DFT results

| crystal | system | functional | net spin on all the As atoms [electrons] | net spin on all the Ga atoms [electrons] | net spin on all the W atoms [electrons] |
|---|---|---|---|---|---|
| zinc-blende GaAs | interstitial W atom, charge state +3, total spin 3/2, approximate point group Td (-43m) | HSE06 | 0.65 | 0.21 | 2.14 |